Simulation summary

compound & symmetry & system & functional & remark & E$_{surf}$ [J m-2] \\
\hline
Pt$_2$Al$_3$ & P$\bar{3}$m1 & (10$\bar{1}$0) surface plane, 10.9 Å film & GGA-PBEsol & - & 2.14 \\
Na$_2$Au$_2$PbGe & Cm & (010) surface plane, 9.3 Å film & PET-OMat-S (machine-learned potential) & - & 0.44 \\
α-quartz germanium(IV) oxide & P3$_1$21 & (0001) surface plane, 7.6 Å film & revTPSS & doubtful: it includes the strain energy of another functional's geometry & 0.83 \\
Sc$_2$TaNbO$_8$ & Immm & (001) surface plane, 10.3 Å film & GGA-PBEsol & - & 0.56 \\
ordered Ta$_{0.5}$Nb$_{0.5}$N & Imm2 & (100) surface plane, 7.4 Å film & GGA-PBE & - & 2.94 \\
ordered MnP$_{0.5}$As$_{0.5}$ & Pmc2$_1$ & (010) surface plane, 17.7 Å film & PET-OMat-S (machine-learned potential) & - & 1.76 \\
Ti2PtNiSi2 & Pmn21 & (100) surface, 5.6 Å film & r2SCAN+rVV10 & doubtful: it includes the strain energy of another functional's geometry & 2.79 \\
Ru3Ga4 & C2/m & (001) surface, 14.3 Å film & GGA-PBE & doubtful: it includes the strain energy of another functional's geometry & 1.35 \\